1. pyrite-type PtAs<sub>2</sub>, cobalt atom occupying a platinum lattice site, 1 in 8: PBE (remark: doubtful) substitution energy 0.99 eV